Task: estimate the HSE06 result for Al3Ge3Nb2Ni4 (I4/mmm, #139) (at p = 10 GPa).
Answer: volume per atom 13 Å³/atom

Q: What does MS0 give for DyPtBi (F-43m)?
A: The magnetization M is 1.6 μ_B/atom.

Q: What does PBEsol give for BiCs3O9Ta2 (P-3m1, #164)?
A: The minimum optical phonon frequency ω_min at the Γ point (imaginary modes negative) is 40.59 cm⁻¹.

Q: What does PBEsol give for Al2AsBi3In2 (R3m, #160) (remark: doubtful: two programs disagree under PBEsol; metallic, and in good metals electrons carry most of the heat; the lattice part leaves out scattering by electrons, so may be too high)?
A: The Tr(κL)/3 at 300 K is 3.137 W m-1 K-1, the κL perpendicular to c at 300 K is 3.883 W m-1 K-1 and the direction-averaged lattice contribution to the thermal conductivity at 300 K with every element isotopically pure is 3.138 W m-1 K-1.